Computed values

r2SCAN+SOC predicts that CsLi$_{2}$F$_{3}$ (cesium lithium fluoride) (Immm) has a volume of 13.4 Å³/atom.
LDA gives YGaN$_{2}$ (yttrium gallium nitride) (P$\bar{4}$m2) (uniaxial strain ε = +0.5% along [100]) a volume of 14.1 Å³/atom.